DFT results

r²SCAN+rVV10 predicts that the Pt(100) [Fm3̄m]/BaO₂(001) [I4/mmm] interface (remark: this method failed a lab check: work of separation) has a work of separation W_sep of 1.12 J m⁻².
r²SCAN+rVV10 gives the Cu(110) [Fm3̄m]/SrIn₂P₂(0001) [P6₃/mmc] interface a shortest interatomic distance across the interface of 2.54 Å and an interface dipole potential step ΔV of 0.0331 eV.